- anatase-type zirconia(0 0 1) surface, 5.4 Å film: PBE electron affinity 2.36 eV [experiment: ZrO2 (phase not stated): electron affinity 2.4 eV]
- 3R-tungsten disulfide, 2D form, 5 layers: PBE+D3(BJ) (remark: doubtful) electron affinity 4.21 eV
- SiO2 in C2221, (110) surface, 4.4 Å film: PBEsol electron affinity 2.90 eV [experiment: SiO2 (amorphous): electron affinity 0.9 eV (300 K, approximate)]
- β-silicon nitride(0001) surface, 4.4 Å film: PBE0@PBE electron affinity 3.72 eV [experiment: Si3N4 (amorphous): electron affinity 2.1 eV]
- cesium hexabromoplatinate, (110)-oriented film, about 8 Å thick, with F for the outermost Br: PBEsol electron affinity 4.15 eV
- GeSi₅(1 0 0) surface in Imm2, No. 44, 5.8 Å film, hydrogen-capped: HSEsol electron affinity 3.13 eV
- cubic aluminum antimonide(1 1 0) surface, 15.4 Å film: r²SCAN electron affinity 4.24 eV [experiment: electron affinity 3.65 eV (single crystal, (110) face, photoelectric threshold minus gap)]
- MoSSe in Cm, No. 8, 2D form, 2 layers: LDA (remark: doubtful) electron affinity 4.14 eV